HISS gives O vacancy near the amorphous Al2O3/amorphous In3GaZn2O8 interface (4.2 Å into the amorphous In3GaZn2O8 from interface 2, at a site bonded to 3 In) (remark: one site in one model; a metastable level in HSE06; the glass itself may hold the carrier; the same calculation in HSE06 missed its lab check) a transition level above valence band of amorphous In3GaZn2O8 (+1/0) of 2.49 eV.

HISS predicts that near-interfacial V_In defect containing 2 added H atoms, a-HfO2 on a-In3GaZn2O8 (3.2 Å into the amorphous In3GaZn2O8 from interface 1) (remark: one site in one model; the glass itself may hold the carrier; the passivant doesn't stay bonded at the defect; includes a wider rearrangement of the stack; the same calculation in HSE06 missed its lab check) has a transition level above valence band of amorphous In3GaZn2O8 (+2/+1) of 0.67 eV.